Computed values

Q: What does r2SCAN ΔSCF give for the complex formed by a substitutional sulfur atom and a nickel interstitial defect in Si (silicon) (charge +2, atom: Ni with 1 S at 2.16 Å and 5 Si at 2.26 to 2.57 Å, part of the defect) (remark: such values missed their lab check, which had only other elements; one k-point can split like atoms by about 0.3 eV)?
A: The Ni 2p core-level binding energy shift relative to interstitial Ni in charge state 0 is 1.04 eV, the initial-state contribution to the Ni 2p core-level shift relative to interstitial Ni in charge state 0 is 1.14 eV and the final-state contribution to the Ni 2p core-level shift relative to interstitial Ni in charge state 0 is -0.10 eV.